Formula & Symmetry & Method & Remark & Result \\
\hline
Mn3Si8B48 & Pm & r²SCAN & - & density 2.72 g/cm³; energy above competing phases 27 meV/atom; cohesive energy 5.89 eV/atom; states at Fermi level 0.12 per eV per atom \\
HgAlSiSb₃ & P3m1, no. 156 & r2SCAN+rVV10 & - & magnetic moment 0.00 μB per atom \\
MoMn₄OsZn₂C & Pmmm, no. 47 & r2SCAN with spin-orbit coupling in second variation & - & orbital moment of the most magnetic atom in r2SCAN 0.035 μB \\
Ba4Sr2Sn3Tc3O18 & P4/mmm & HSE & - & calculated least direct gap 1.67 eV; density 6.93 g/cm³; energy above competing phases 18 meV/atom \\
CsFeMoO5 & Pnma & r2SCAN+U & - & density 3.56 g/cm³; energy above competing phases 48 meV/atom \\
TmPtScO₅ & P3m1, no. 156 & r²SCAN & 4f levels left out & calculated band gap 2.20 eV \\
HfCo₃ & R-3m, no. 166 & r²SCAN & - & volume 13.1 Å³ per atom \\
RhPS & Pca2₁, no. 29 & r2SCAN+rVV10 & - & magnetic moment 0.00 μB per atom \\